Simulation summary

When the reaction N-H* + Si2Cl6 → N-Si(SiCl3)Cl2* + HCl (first ligand exchange; SiCl3 = trichlorosilyl) on Si(100)-2×1 surface with one NH₂ and one H per dimer and all NH₂ groups aligned on one side of the row (lateral cell size 1.18 nm²) is calculated with transition-state theory on rev-vdW-DF2//r2SCAN+rVV10 (remark: r2SCAN+rVV10 missed its lab check on barriers), the log10 of the pseudo-first-order rate constant (s⁻¹) for reaction of a free site with the gas at 1 Torr and 100 °C is 2.8, the log10 of the pseudo-first-order rate constant (s⁻¹) for reaction of a free site with the gas at 1 Torr and 200 °C is 2.0, the log10 of the pseudo-first-order rate constant (s⁻¹) for reaction of a free site with the gas at 1 Torr and 300 °C is 1.5 and the log10 of the pseudo-first-order rate constant (s⁻¹) for reaction of a free site with the gas at 1 Torr and 400 °C is 1.1. When the ligand transfer F* + B(CH3)3 → CH3* + BF(CH3)2, which hands CH3 to a top Al atom (originally bonded to 2 O and 2 F) on fluorinated α-Al2O3(0001), with 10.2 F per nm² (1.37 nm² cell) is calculated with transition-state theory on r2SCAN+rVV10 (remark: this method missed its lab check on barriers; the products lie above the transition state; the starting site has a lower form), the log10 of the rate of passing over the activation barrier in s⁻¹ per available site, gas reactant at 1 Torr, 150 °C is -0.5, the log10 of the rate of passing over the activation barrier in s⁻¹ per available site, gas reactant at 1 Torr, 250 °C is -0.4, the log10 of the rate of passing over the activation barrier in s⁻¹ per available site, gas reactant at 1 Torr, 350 °C is -0.3, the log10 k (k in s⁻¹) at 150 °C, starting from the adsorbed state is 7.3, the log10 k (k in s⁻¹) at 250 °C, starting from the adsorbed state is 8.1 and the log10 k (k in s⁻¹) at 350 °C, starting from the adsorbed state is 8.7. When the etch step (*C)3Si• + NF3(g) → (*C)3SiF + NF2(g) (the dangling bond taking F from NF3) on hydrogen-terminated 4H-SiC(0001) with one Si-H bond per top-layer Si atom (0.98 nm² slab model) is calculated with transition-state theory on RPBE//r2SCAN+rVV10 (remark: r2SCAN+rVV10 missed its lab check on barriers; on the hexagonally stacked one of this polytype's two terraces; semilocal DFT tends to lower or remove radicals' barriers), the log₁₀[r(1 Torr, 25 °C)/s⁻¹] for reaction from the gas phase (r per free site) is -0.1, the log₁₀[r(1 Torr, 250 °C)/s⁻¹] for reaction from the gas phase (r per free site) is 1.2 and the log₁₀[r(1 Torr, 600 °C)/s⁻¹] for reaction from the gas phase (r per free site) is 2.1. We ran transition-state theory on r2SCAN+rVV10 on the reaction Sb(CH3)3(g) → Sb(CH3)2* + CH3* (dissociative adsorption; Sb(CH3)2 goes to the As atom and CH3 to the Ga atom) at a threefold atom at the trench's edge and the dimer atom that it bears (bare Ga and bare As) on clean GaAs(001)-β2(2×4) (lateral cell area of 2.55 nm²) (remark: this method missed its lab check on barriers; a higher saddle may lie on the way; a lower path may exist) and found that its log10 of the gas-surface reaction rate in s⁻¹ per free site at a reactant gas pressure of 1 Torr and 400 °C is -4.4, its log10 of the gas-surface reaction rate in s⁻¹ per free site at a reactant gas pressure of 1 Torr and 550 °C is -3.5, its log10 of the gas-surface reaction rate in s⁻¹ per free site at a reactant gas pressure of 1 Torr and 700 °C is -2.9, its log10 k (s⁻¹) for barrier crossing from the adsorbed state, 400 °C is -0.7, its log10 k (s⁻¹) for barrier crossing from the adsorbed state, 550 °C is 1.6 and its log10 k (s⁻¹) for barrier crossing from the adsorbed state, 700 °C is 3.3.